First-principles data

amorphous InGaZnO4 with a low mass density of 5.53 g cm⁻³, In atom (with a share of the trapped electrons; neighbours O at 2.16, 2.19 and 2.21 Å; nearest metal Zn at 2.99 Å; 2.16 Å from the defect) at an O vacancy holding one H (charge -1; as H on metal; the missing O was bonded to 1 In, 1 Ga and 2 Zn; nearest metals Ga at 1.9 Å, Zn at 2.0 Å, In at 2.2 Å, Zn at 2.7 Å and Ga at 3.5 Å) by r2SCAN ΔSCF (remark: not checked against measurements; a learned potential made the glass; it may ionize in a larger cell; metals trap two of the electrons, and in HSE06 such forms are almost never as stable as charge +1; without the cell's charged background, about 0.2 eV higher per unit of positive charge) => core-level In 3d binding-energy shift (relative to its element's mean in the defect-free film) -1.03 eV